compound; symmetry; theory; compression modulus [GPa]
CdHgSTe; Cm; Stillinger-Weber (force field); 51
Mn3Co3AsP2; P-62m; MACE-MPA-0 (machine-learned potential); 130
Y₂PN; P4/mmm; GGA-PBE; 105
ScInN2; Pmmn; PET-OMat-S+D3(BJ) (machine-learned potential); 181